{"formula": "amorphous InGaZnO4", "case": "O atom (bonded to 2 In and 2 Ga; 3.43 Å from the defect) at interstitial H (charge -1; as a hydroxyl; nearest metals Ga at 2.2 Å, Zn at 2.3 Å, Ga at 2.7 Å, Ga at 2.7 Å and In at 3.0 Å)", "xc": "DFT (r2SCAN)", "remark": "not checked against measurements; a learned potential made the glass; metals trap two of the electrons, and in HSE06 such forms are almost never as stable as charge +1; without the cell's charged background, about 0.2 eV higher per unit of positive charge; with the core hole its sign may differ", "initial-state O 1s binding-energy shift (relative to its element's mean in the defect-free film) [eV]": 0.36, "initial-state O 1s binding-energy shift (relative to the same atom without the defect) [eV]": 0.35}